## polar Pca2₁ phase of HfO₂ with 12.5 cat.% Y and compensating vacancies on 3.12% of O sites, (001) film at 0% biaxial strain, one quasi-random Hf28Y4O62 cell, lowest unconstrained path found for polarization reversal in 32 formula units
HSE06 on r²SCAN+rVV10 geometries results
remark: not checked against measurements; its saddle is one of uniform reversal
polarization switching barrier: 34.8 meV per formula unit